Simulation summary

Within a collision-limit estimate on PBE0-D3(BJ), the gas-phase reaction MgCpMe → MgCp + Me (remark: not checked against measurements) is found to have an upper limit of log10 k∞ (k∞ in s⁻¹) at 200 °C of -11.3, an upper limit of log10 k∞ (k∞ in s⁻¹) at 300 °C of -6.3 and an upper limit of log10 k∞ (k∞ in s⁻¹) at 400 °C of -2.8.

Within a collision-limit estimate on CCSD(T)//PBE0-D3(BJ), the gas-phase reaction Sn(allyl)Cl3 → SnCl3 + allyl (remark: not checked against measurements; the program warned about an electronic state) is found to have an upper limit of log10 k∞ (k∞ in s⁻¹) at 300 °C of -1.9 and an upper limit of log10 k∞ (k∞ in s⁻¹) at 400 °C of 1.2.

the gas-phase reaction AlMeCl2(NHMe2) → AlMeCl2 + HNMe2 was studied in a collision-limit estimate on PBE0-D3(BJ) (remark: not checked against measurements), where its upper limit of log10 k∞ (k∞ in s⁻¹) at 200 °C equals 2.1, its upper limit of log10 k∞ (k∞ in s⁻¹) at 300 °C equals 5.0 and its upper limit of log10 k∞ (k∞ in s⁻¹) at 400 °C equals 7.1.

Within a collision-limit estimate on CCSD(T)//PBE0-D3(BJ), the gas-phase reaction Rh(Me-amd)(cod) → Rh(cod) + Me-amd (Me-amd: N,N'-dimethylacetamidinato, cod: 1,5-cyclooctadiene) (remark: not checked against measurements; the program warned about an electronic state) is found to have an upper limit of log10 k∞ (k∞ in s⁻¹) at 200 °C of -23.3, an upper limit of log10 k∞ (k∞ in s⁻¹) at 300 °C of -15.6 and an upper limit of log10 k∞ (k∞ in s⁻¹) at 400 °C of -10.2.